{"compound": "4-atom Ir cluster on TiN(111) capped by 1 ML NH occupying the N sites of the following layer", "system": "lowest-lying isomer found, unreacted with the support", "method": "r2SCAN+rVV10", "remark": "this method missed its lab check; rests on an intact structure that is metastable against reacting with the surface; an idealized termination", "Eb/n relative to isolated adatoms (positive = attractive) [eV]": 1.17, "adatom detachment energy (one atom, final state an isolated adatom) [eV]": 2.00, "formation energy per atom relative to the bulk metal [eV]": 3.41, "average energy per atom needed to remove all atoms of the cluster from the surface to vacuum as free atoms [eV]": 4.17, "binding energy relative to separate adsorbed clusters of 2 and 2 atoms (positive if bound) [eV]": 2.95}